First-principles data

At the DFT-HSE06 level, CEr₂I₂ [P3̄m1] (remark: 4f levels left out) shows a theoretical band gap of 1.1 eV. At the DFT-HSE06 level, BCs₂H₄ [P2₁/m] shows a theoretical band gap of 0.0 eV. At the r2SCANh level, Ag12BiAl11Se12S12 [P1] shows a theoretical band gap of 2.5 eV. At the r2SCAN0 level, BaTe2O6 [Cmcm] shows a theoretical band gap of 4.6 eV. At the DFT-HSE06 level, In2VTe4 [P-3m1] shows a theoretical band gap of 1.1 eV. At the DFT-r2SCAN level, TbWB4 [Pbam] (remark: 4f levels left out) shows a theoretical band gap of 0.3 eV. According to r2SCAN+rVV10, In4As3P [P-43m] has a theoretical band gap of 0.3 eV. According to r2SCAN+rVV10, O₅SiZn₂ [Imm2] has a theoretical band gap of 2.9 eV.